First-principles data

Within HSE06+D3(BJ), orthorhombic CuSiO3 (Pmma, No. 51) (-3% [010] uniaxial strain) (remark: not the ground state) is found to have a maximum atom-resolved spin moment of 0.773 μB, a strain energy of 12.19 meV per atom and a uniaxial normal stress (compression negative) of -11.68 GPa.